Computed values

Within rVV10, a sheet of MnGeSe4 (P2/m) (2 layers) is found to have an electron work function of 5.59 eV.
OScTi(110) (P4/nmm) (d_slab = 4.4 Å) was studied in LDA, where its electron work function equals 2.70 eV.
Within r2SCAN+SOC, the (001) surface of WIr8 (I4/mmm) (3.8 Å film) is found to have an electron work function of 5.49 eV.
B1 neptunium antimonide(001) (d_slab = 9.2 Å) was studied in r2SCAN, where its electron work function equals 3.88 eV.
Within r2SCAN, the (100) surface of Nb2Rh5Pt5 (C2/m) (5.2 Å film) is found to have an electron work function of 4.67 eV.
Within HSE06, AuMgPdZn(110) (F-43m) (d_slab = 13.3 Å) is found to have an electron work function of 4.30 eV.
Within HSE06, BPdPt2(100) (Cmcm) (d_slab = 8.4 Å) is found to have an electron work function of 5.16 eV.
CuNaTe3Zr(001) (Pnma) (d_slab = 16.3 Å) was studied in PBEsol, where its electron work function equals 4.45 eV.
Nb2Ta9(001) (C2/m) (d_slab = 10.9 Å) was studied in r2SCAN+SOC, where its electron work function equals 3.75 eV.
GeMnZr(100) (I4/mmm) (d_slab = 11.3 Å) was studied in HSE06, where its electron work function equals 4.06 eV.
The (10-10) surface of Hf3RhCo2Al3 (P-62m) (5.9 Å film) was studied in PBEsol, where its electron work function equals 3.72 eV.
Within BEEF-vdW, the (001) surface of LaPd4Sn2 (P42/mnm) (10.6 Å film) is found to have an electron work function of 4.23 eV.
Ca3Pd(100) (Pnma) (d_slab = 7.7 Å) was studied in PBEsol, where its electron work function equals 2.64 eV.
Within LDA, Ge3Ni2Sc(101) (I4/mmm) (d_slab = 7.7 Å) is found to have an electron work function of 4.66 eV.
Within HSE06, Ni2PdPt(11-20) (R3m) (d_slab = 5.3 Å) is found to have an electron work function of 4.56 eV.
fluorite-type neptunium dihydride(111) (d_slab = 11.8 Å) was studied in PBEsol (remark: not the ground state), where its electron work function equals 3.30 eV.